ordered K₀.₅Li₀.₅MnF₃ (space group R3) by r2SCAN+U => m_e* 0.58 m_0
C₁₆H₁₃CuIN₂P (space group P1̄) by r2SCAN+rVV10 => energy above the convex hull 213 meV/atom, E_coh 5.06 eV per atom, density 2.00 g/cm³, ΔH_f (incl. SOC) 0.010 eV per atom